DFT results

With HSEsol, we obtain for tetragonal CaLaCo4P4 (101) (space group P4/mmm) (t_film = 3.5 Å) a D(E) averaged from about 0.2 eV below to about 0.2 eV above E_F of 0.201 states/eV per atom, a spin polarisation of the electronic states near the Fermi level of 99.65 % and a largest local spin magnetic moment μ_spin of 1.373 μB.
With PBEsol+SOC, we obtain for ScTiNi (space group P-62m) a D(E) averaged from about 0.2 eV below to about 0.2 eV above E_F of 0.753 states/eV per atom.
With LDA, we obtain for orthorhombic ScAg2Zn (001) (space group Cmcm) (t_film = 4.6 Å) a D(E) averaged from about 0.2 eV below to about 0.2 eV above E_F of 0.717 states/eV per atom.
With PBEsol, we obtain for tetragonal Ti3Mo2Al (space group P4/mmm) a D(E) averaged from about 0.2 eV below to about 0.2 eV above E_F of 0.989 states/eV per atom, an isotropic shear modulus μ (Hill approximation) of 40.62 GPa, a polycrystalline Young's modulus (Hill) of 112.0 GPa, an elastic tensor component C11 of 239.4 GPa, an elastic tensor component C12 of 123.0 GPa and an elastic tensor component C13 of 110.4 GPa.